Simulation summary

r2SCAN+rVV10//rev-vdW-DF2 run on splitting of C2H5* into co-products CH3* and CH2* on the (111) face of nickel (remark: the same calculation in rev-vdW-DF2 missed its lab check) finished: activation barrier relative to the adsorbed reactant = 1.10 eV
r2SCAN+rVV10//rev-vdW-DF2 run on surface reaction CH3C(CH3)OH_ads → CH3C(CH2)OH_ads + H_ads on single-crystal Mo(110) (remark: the same calculation in rev-vdW-DF2 missed its lab check) finished: activation barrier relative to the adsorbed reactant = 0.33 eV
rev-vdW-DF2 run on surface reaction SiH(CH3)2_ads → Si(CH3)2_ads + H_ads on single-crystal W(110) (remark: this method missed its lab check) finished: activation barrier relative to the adsorbed reactant = 0.14 eV
optB88-vdW//rev-vdW-DF2 run on dissociation step *cyclo[CH2CH2CHCHCH] → *CpH + *H on the (110) surface of NiAl (Al/Ni-terminated) (remark: the same calculation in rev-vdW-DF2 missed its lab check) finished: activation barrier relative to the adsorbed reactant = 0.69 eV
r2SCAN+rVV10//rev-vdW-DF2 run on loss of one H atom from adsorbed HCHO to the surface, forming HCO* and H*, on Si-terminated CoSi2(111) (remark: the same calculation in rev-vdW-DF2 missed its lab check) finished: activation barrier relative to the adsorbed reactant = 0.66 eV, transition-state energy relative to the gas-phase reactant = -0.83 eV
r2SCAN+rVV10//rev-vdW-DF2 run on Al(CH3)ClI* dissociation to AlClI* + CH3* on Al3Ta(110)-Al (remark: the same calculation in rev-vdW-DF2 missed its lab check; the saddle has no imaginary mode on a rigid slab) finished: activation barrier relative to the adsorbed reactant = 0.75 eV, transition-state energy relative to the gas-phase reactant = -1.48 eV
r2SCAN+rVV10//rev-vdW-DF2 run on reaction AlFI(a) → AlI(a) + F(a) on Al-terminated γ-TiAl(110) (remark: the same calculation in rev-vdW-DF2 missed its lab check; the slab's lower magnetic state isn't used) finished: activation barrier relative to the adsorbed reactant = 0.63 eV
r2SCAN+rVV10//rev-vdW-DF2 run on splitting of RuH(PF2)* into co-products RuH* and PF2* on the (0001) face of ruthenium (remark: the same calculation in rev-vdW-DF2 missed its lab check) finished: activation barrier relative to the adsorbed reactant = 0.28 eV
r2SCAN+rVV10//rev-vdW-DF2 run on reaction Ti(cyclo[CCHCHCHCH])(Cp)* → Ti(Cp)* + cyclo[CCHCHCHCH]* on Si-terminated C49-TiSi2(021) (axes a < c < b) (remark: the same calculation in rev-vdW-DF2 missed its lab check; the surface itself rearranges) finished: activation barrier relative to the adsorbed reactant = 1.14 eV
optB88-vdW//rev-vdW-DF2 run on dissociation of adsorbed Rh(cyclo[CCHCHCHCH])(C2H4)2 into Rh(C2H4)2* and cyclo[CCHCHCHCH]* on Rh(111) (remark: the same calculation in rev-vdW-DF2 missed its lab check; the saddle has no imaginary mode on a rigid slab; the top lies below the separated reactants or products) finished: activation barrier relative to the adsorbed reactant = 0.45 eV
RPBE//rev-vdW-DF2 run on surface reaction CH3N(C)CHCN(CH2)CH3_ads → CH3N(C)CHCN(CH)CH3_ads + H_ads on single-crystal Co(0001) finished: activation barrier relative to the adsorbed reactant = 0.57 eV
rev-vdW-DF2 run on elementary step IrF* → Ir* + F* on Ir(111) in the presence of 3.9 preadsorbed C* per nm², 1.03 nm² cell (remark: this method missed its lab check on clean surfaces' barriers; the saddle has no imaginary mode on a rigid slab; the layer rearranges into a higher form than its reference, and a lower one may exist; the search may have missed a lower arrangement of the layer) finished: activation barrier relative to the adsorbed reactant = 1.71 eV, reverse activation energy relative to the separately adsorbed products = 0.35 eV, ΔΔE_TS (covered − clean, each vs. gas phase) = 0.28 eV